Computed values

Calculations on AgBiSTe in R3m, no. 160 with DFT-r2SCAN yield a lowest zone-center optical phonon frequency (negative if imaginary) of 54.87 cm-1.
With DFT-r2SCAN, we obtain for VZn2Ga in P4/mmm, no. 123 a lowest zone-center optical phonon frequency (negative if imaginary) of 159.6 cm-1, a basal-plane ρe-ph at 300 K of 8.376 uOhm cm, a phonon-induced electrical resistivity in the c direction at 300 K of 8.996 uOhm cm, an electron-phonon interaction constant lambda of 0.109 and an electron mean free path (EMFP) at 300 K of 20.65 nm.
Calculations on Ti5Cr in P4/mmm with DFT-r2SCAN yield a lowest zone-center optical phonon frequency (negative if imaginary) of 72.13 cm-1.
With DFT-r2SCAN, we obtain for Cd2Al2O5 in Ima2, no. 46 a lowest zone-center optical phonon frequency (negative if imaginary) of -93.62 cm-1, a mean high-frequency relative permittivity of 3.864 and a n_avg (long-wavelength limit, mean over directions) of 1.966.
Calculations on Ta2VB4 in Immm with SevenNet-l3i5 (machine-learned potential) yield a lowest zone-center optical phonon frequency (negative if imaginary) of 115.6 cm-1.
Calculations on Mg3AlGaSe6 in R3m, no. 160 (-1.5% uniaxial strain parallel to [1-100]) with r2SCAN+D3(BJ) yield a lowest zone-center optical phonon frequency (negative if imaginary) of 21.56 cm-1.
With DFT-r2SCAN, we obtain for K2NaH2F in Cm (+2.4% biaxial strain in the (001) plane) a lowest zone-center optical phonon frequency (negative if imaginary) of -142.3 cm-1, a mean high-frequency relative permittivity of 2.407 and a n_avg (long-wavelength limit, mean over directions) of 1.552.
With MACE-MPA-0 (machine-learned potential), we obtain for bismuth niobate in C2/c, no. 15 ((001) plane strained biaxially by -2%) a lowest zone-center optical phonon frequency (negative if imaginary) of 77.70 cm-1.
With DFT-PBEsol, we obtain for ZrTaFe2 in P4/mmm (on the lattice of ZrTaRu2) a lowest zone-center optical phonon frequency (negative if imaginary) of 79.23 cm-1.
With DFT-HSE06, we obtain for vanadium(III) sulfide in R-3c, no. 167 (at 4 gigapascals) a lowest zone-center optical phonon frequency (negative if imaginary) of 127.9 cm-1.
Calculations on ordered GaP0.2As0.4Sb0.4 in R3m, no. 160 with PET-OMAD-S (machine-learned potential) yield a lowest zone-center optical phonon frequency (negative if imaginary) of 35.90 cm-1.
Calculations on strontium thioaluminate in I422, no. 97 with r2SCAN+D3(BJ)-ATM yield a lowest zone-center optical phonon frequency (negative if imaginary) of 63.77 cm-1, a mean high-frequency relative permittivity of 4.287, a n_avg (long-wavelength limit, mean over directions) of 2.071 and a birefringence Δn (ne − no) of 0.104.